[r2SCAN meta-GGA] reduced-density amorphous InGaZnO4 (ρ = 4.75 g cm⁻³), O atom (bonded to 1 Ga and 2 Zn; 3.24 Å from the defect) at an O vacancy (charge +2; the missing O was bonded to 1 In, 1 Ga and 1 Zn; nearest metals Zn at 2.0 Å, In at 2.3 Å, Ga at 2.9 Å, Zn at 3.2 Å and Ga at 3.3 Å) (remark: not checked against measurements; a learned potential made the glass; without the cell's charged background, about 0.2 eV higher per unit of positive charge; with the core hole its sign may differ): O 1s binding energy shift in the initial-state approximation, relative to the O mean in the pristine film = 0.04 eV, O 1s binding energy shift without final-state effects, relative to the same atom in the absence of the defect = 0.01 eV
[r2SCAN meta-GGA] amorphous indium gallium zinc oxide with an atomic ratio of In:Ga:Zn = 2:2:1, O atom (bonded to 1 In and 2 Ga; 3.12 Å from the defect) at interstitial H (charge +1; as a hydroxyl; nearest metals Ga at 2.3 Å, Ga at 2.5 Å, Ga at 2.6 Å, In at 2.7 Å and In at 3.5 Å) (remark: not checked against measurements; a learned potential made the glass; includes a lasting rearrangement of the glass; without the cell's charged background, about 0.2 eV higher per unit of positive charge; with the core hole its sign may differ): O 1s binding energy shift in the initial-state approximation, relative to the O mean in the pristine film = -0.18 eV, O 1s binding energy shift without final-state effects, relative to the same atom in the absence of the defect = 0.03 eV
[r2SCAN meta-GGA] amorphous In-Ga-Zn oxide (In:Ga:Zn = 10:1:1), O atom (bonded to 3 In; 3.75 Å from the defect) at interstitial H (charge -1; as a hydroxyl; nearest metals Ga at 2.4 Å, In at 2.8 Å, In at 3.0 Å, In at 3.1 Å and In at 3.1 Å) (remark: not checked against measurements; a learned potential made the glass; metals trap two of the electrons, and in HSE06 such forms are almost never as stable as charge +1; includes a lasting rearrangement of the glass; without the cell's charged background, about 0.2 eV higher per unit of positive charge; with the core hole its sign may differ): O 1s binding energy shift in the initial-state approximation, relative to the O mean in the pristine film = -0.32 eV, O 1s binding energy shift without final-state effects, relative to the same atom in the absence of the defect = -0.06 eV
[r2SCAN meta-GGA] amorphous In-Ga-O with In:Ga = 1:1, O atom (bonded to 3 In and 1 Ga; 3.51 Å from the defect) at an O vacancy holding one H (charge -1; as H on metal; the missing O was bonded to 3 In and 1 Ga; nearest metals Ga at 1.7 Å, In at 1.8 Å, In at 2.5 Å, Ga at 3.6 Å and Ga at 3.7 Å) (remark: not checked against measurements; a learned potential made the glass; metals trap two of the electrons, and in HSE06 such forms are almost never as stable as charge +1; without the cell's charged background, about 0.2 eV higher per unit of positive charge; with the core hole its sign may differ): O 1s binding energy shift in the initial-state approximation, relative to the O mean in the pristine film = -0.04 eV, O 1s binding energy shift without final-state effects, relative to the same atom in the absence of the defect = -0.19 eV
[r2SCAN meta-GGA] amorphous indium gallium zinc oxide with an atomic ratio of In:Ga:Zn = 4:1:1, O atom (bonded to 3 In; 4.00 Å from the defect) at interstitial H (charge -1; as H on metal; nearest metals In at 1.8 Å, In at 1.9 Å, Zn at 3.1 Å, In at 3.3 Å and Ga at 3.3 Å) (remark: not checked against measurements; a learned potential made the glass; usually not the lowest form at this charge; without the cell's charged background, about 0.2 eV higher per unit of positive charge; with the core hole its sign may differ): O 1s binding energy shift in the initial-state approximation, relative to the O mean in the pristine film = -0.35 eV, O 1s binding energy shift without final-state effects, relative to the same atom in the absence of the defect = -0.19 eV